Calculated properties

According to r²SCAN+rVV10, Rb6AlSb3 in P2_1/m has an EFG tensor eigenvalue Vzz for Al of 4.41 ×10²¹ V/m², an EFG asymmetry (Al) of 0.19, an abs(CQ) for Al of 15.6 MHz and an Al NQR frequency ν_NQR (highest line) of 4.66 MHz.
At the r²SCAN+rVV10 level, AuGeBi in C2 shows an occupation n_6s per Bi atom of 1.8, a band center ε_6s − EF of occupied Bi states of -11.02 eV, an occupation n_6p per Bi atom of 3.2 and a band center ε_6p − EF of occupied Bi states of -2.85 eV.